Computed values

| compound | space group | theory | result |
|---|---|---|---|
| Bi₂OSF₂ | Pmc2₁, #26 | r2SCAN+rVV10 | electron effective mass along a 0.37 m_e; effective electron mass in the b direction 1.2 m_e; effective mass of electrons along the crystallographic c axis 2.1 m_e |
| Pt₆Co₃La₁₄ | P3m1, #156 | r2SCAN meta-GGA | shortest La–Co bond length 2.36 Å; shortest La–Pt bond length 2.90 Å |
| AlAuMn₄C₂ | P6̄m2, #187 | r2SCAN meta-GGA | free-carrier plasma frequency 1.57 eV; Fermi-surface rms average of vF 2.86 ×10⁵ m/s; product of electrical resistivity ρ and carrier mean free path λ 63.1 ×10⁻¹⁶ Ω m²; minimum unscreened plasma frequency 1.48 eV; largest principal plasma frequency 1.73 eV; figure of merit ρλ along the optimal transport axis 62.9 ×10⁻¹⁶ Ω m² |
| NiAg₆F₈ | R3̄, #148 | r2SCAN+U | electron mass m* in the basal (ab) plane 0.49 m_e; effective mass of electrons along the crystallographic c axis 0.55 m_e |
| holmium(III) telluride | Fddd, #70 | r2SCAN+rVV10 | E_form -1.66 eV per atom |
| gamma-sodium molybdate | - | r2SCAN meta-GGA | principal EFG component Vzz at the Na site -1.79 ×10²¹ V/m²; Na-site field-gradient asymmetry parameter 0.50; modulus of the sodium nuclear quadrupole coupling e²Qq/h 4.49 MHz; maximum sodium nuclear quadrupole resonance (NQR) frequency 2.34 MHz; principal EFG component Vzz at the Mo site -5.49 ×10²¹ V/m²; Mo-site field-gradient asymmetry parameter 0.65 |
| Ca6In2N | Fm-3m | r2SCAN meta-GGA | wavelength of the dip in reflectivity 470 nm; minimum reflectance of the dip 39 % |
| C6H20CuN10 | P-1 | r2SCAN+rVV10 | energy above hull (E_hull) 189 meV atom⁻¹; E_coh 4.01 eV per atom; crystal density 1.65 g/cc |
| Ti2FeRu | Fm-3m | r2SCAN meta-GGA | cell volume per atom 13.6 Å^3/atom |
| C₉H₁₀ClNO₂ | P1̄, #2 | r2SCAN+rVV10 | principal EFG component Vzz at the N site 2.23 ×10²¹ V/m²; N-site field-gradient asymmetry parameter 0.52; modulus of the nitrogen nuclear quadrupole coupling e²Qq/h 1.10 MHz; maximum nitrogen nuclear quadrupole resonance (NQR) frequency 0.973 MHz; principal EFG component Vzz at the Cl site -1.77 ×10²¹ V/m²; Cl-site field-gradient asymmetry parameter 0.48 |
| Mo₃W₂Ta₃ | Pmmm, #47 | r2SCAN meta-GGA | elastic tensor component C44 84.5 GPa; elastic tensor component C55 90.4 GPa; elastic tensor component C66 135 GPa |
| InPdSm | P6̄2m, #189 | r2SCAN meta-GGA | interband contribution to ε2 at 3 eV 13; interband contribution to ε2 at 5 eV 6.4 |
| PtAc₄LiO₈ | Cmmm, #65 | r2SCAN meta-GGA | shortest Pt–O bond length 2.00 Å; shortest Li–O bond length 2.14 Å; shortest Ac–O bond length 2.46 Å |
| AuCu₄Tb | F4̄3m, #216 | r2SCAN meta-GGA | DOS at the Fermi level 0.51 per eV per atom |
| VY₂O₅ | P2₁2₁2₁, #19 | r2SCAN+U | B/G 2.35; longitudinal sound velocity vL 7.00 km/s; transverse sound velocity 3.65 km/s; mean acoustic wave velocity 4.08 km/s; θ_Debye 521 K; lower limit of lattice thermal conductivity 1.5 W/mK |
| RuNaO₂F₂ | P2₁/c, #14 | r2SCAN meta-GGA | splitting between the top valence band and the next same-spin band 0.21 eV |
| Sr2SnBi2 | P4/mbm | r2SCAN+rVV10 | DOS at the Fermi level 0.56 per eV per atom |
| MnRu₂Sb | Fm3̄m, #225 | r2SCAN meta-GGA | shortest Ru–Mn bond length 2.69 Å; shortest Ru–Sb bond length 2.69 Å |
| Sr₅Si₂N₆ | C2/m, #12 | r2SCAN meta-GGA | elastic tensor component C11 144 GPa; elastic tensor component C12 41.6 GPa; elastic tensor component C13 80.0 GPa; elastic tensor component C22 141 GPa; elastic tensor component C23 53.2 GPa; elastic tensor component C33 158 GPa |
| Cu₄YLa | Immm, #71 | r2SCAN meta-GGA | unscreened Drude plasma energy 4.46 eV; minimum unscreened plasma energy over polarizations 3.30 eV; energy of the lowest plasmon mode 11.96 eV; localised surface plasmon Q factor (−ε1/ε2) for 633 nm light 1.6; solar absorptance αs (opaque) 30 %; T_vis of a 10 nm film 50 % |
| VTiCP | P6̄m2, #187 | r2SCAN meta-GGA | mean Bader effective charge QB of Ti 1.62 e; mean Bader effective charge QB of V 1.40 e; mean Bader effective charge QB of C -1.82 e; mean Bader effective charge QB of P -1.20 e |
| iron orthoniobate | I4̄m2, #119 | r2SCAN+U | effective hole mass parallel to the ab plane 2.6 m_e; m*h,∥c 1.7 m_e |
| MgPt7Ge2 | I4/mmm | r2SCAN meta-GGA | cell volume per atom 16.0 Å^3/atom |
| La3Ge2Cl | Immm | r2SCAN meta-GGA | modulus of the chlorine nuclear quadrupole coupling e²Qq/h 1.47 MHz; maximum chlorine nuclear quadrupole resonance (NQR) frequency 0.750 MHz |
| Sc3Zr3NiTe2 | P-62m | r2SCAN meta-GGA | magnitude of the Zr spin magnetic moment with spin-orbit coupling 0.23 μB |
| U₂CeTl₂S₆ | C2/m, #12 | HSE06 hybrid DFT | calculated band gap 0.72 eV |
| Pd₉Nb₂Mg | P4/mmm, #123 | r2SCAN meta-GGA | 4d-projected local density of states at the Fermi level per eV per niobium atom 0.84; 4d-projected local density of states at the Fermi level per eV per palladium atom 0.079 |
| Ga₂PdNi₃La₂ | P3m1, #156 | r2SCAN meta-GGA | interband contribution to ε2 at 0.5 eV 62; interband contribution to ε2 at 0.75 eV 35; interband contribution to ε2 at 1 eV 23; interband contribution to ε2 at 1.25 eV 16; interband contribution to ε2 at 1.5 eV 15; interband contribution to ε2 at 2 eV 18 |
| FeRh3Al2 | P4/mmm | r2SCAN meta-GGA | cell volume per atom 13.3 Å^3/atom |
| C₁₁H₁₇CoNO₇S₂ | C2/c, #15 | r2SCAN+rVV10 shifted to the HSE06 gap | RI (long-wavelength limit) 1.67; high-frequency dielectric constant ε∞ 2.79; refractive index at 589 nm 1.70; long-wavelength Δn 0.201; birefringence (λ = 589 nm) 0.234; Abbe no. 28 |
| ZnScF5 | C2/c | r2SCAN with spin–orbit coupling | spin splitting ΔEVB 0.00 meV; α (VB spin splitting) 0.00 eV Å; CB spin splitting 0.00 meV; spin-splitting parameter α of the conduction band 0.00 eV Å |
| Mg2Pd2Ga3 | C2/m | r2SCAN meta-GGA | volume-specific absorption cross-section σ_abs/V of a small sphere in H₂O (400–700 nm) 17 μm²/μm³; volume-specific absorption cross-section σ_abs/V of a small sphere in H₂O (700–1350 nm) 4.4 μm²/μm³ |